Simulation summary

compound  symmetry  case  functional  harmonic average of the effective mass of holes over crystal directions [mₑ]  total energy per atom referenced to zero strain [meV per atom]  mean in-plane stress (negative in compression) [GPa]
Cu$_2$CsI$_3$  Cmcm  (010) biaxial strain, ε = +2.25%  PBEsol  1.128  2.974  0.621